Calculations on the reaction Al(N(CH3)2)2(Cp)* → Al(N(CH3)2)2* + (Cp)* on Al-terminated Al3Ti(110) with rev-vdW-DF2 (remark: this method puts whole depositions too far uphill) yield a reaction energy with each species adsorbed separately of -0.22 eV.

Calculations on NiF* → Ni* + F* on Si-terminated NiSi2(111) with optB88-vdW//rev-vdW-DF2 (remark: this method puts whole depositions too far uphill) yield a reaction energy with each species adsorbed separately of -1.59 eV.